slab model of the monoclinic Hf0.5Zr0.5O2 (001) surface (P21/c, free-standing, 4 cation layers), hafnium and zirconium occupying alternate planes, 2 H2O added to each face of the 27 Å² cell by r²SCAN+rVV10 (remark: not checked against measurements; sensitive to the arrangement of H) => mean cation Bader charge in cation layer 1 (counted from the face with the higher vacuum level) 2.66 e, mean cation Bader charge in cation layer 2 (counted from the face with the higher vacuum level) 2.66 e, mean cation Bader charge in cation layer 3 (counted from the face with the higher vacuum level) 2.66 e, mean cation Bader charge in cation layer 4 (counted from the face with the higher vacuum level) 2.66 e
polar o-phase (Pca21) HfO2 (011) film with 8 layers of metal ions and vacuum on both sides, c as the polar axis, 3 surface oxygen exchanged one-for-one for NH on each side per 37 Å² cell by r²SCAN+rVV10 (remark: not checked against measurements) => mean cation Bader charge in cation layer 1 (counted from the polarization's positive face) 2.52 e, mean cation Bader charge in cation layer 2 (counted from the polarization's positive face) 2.60 e, mean cation Bader charge in cation layer 3 (counted from the polarization's positive face) 2.65 e, mean cation Bader charge in cation layer 4 (counted from the polarization's positive face) 2.65 e, mean cation Bader charge in cation layer 5 (counted from the polarization's positive face) 2.66 e, mean cation Bader charge in cation layer 6 (counted from the polarization's positive face) 2.64 e
a free-standing (101) film of 3 cation layers cut from tetragonal (P42/nmc) ZrO2, indexed on a 3.6 × 3.6 × 5.2 Å cell, with 4 H2O taken up on each face per 45 Å² cell by r²SCAN+rVV10 (remark: not checked against measurements) => mean cation Bader charge in cation layer 1 (counted from the surface, mean of both faces) 2.69 e, mean cation Bader charge in cation layer 2 (counted from the surface, mean of both faces) 2.69 e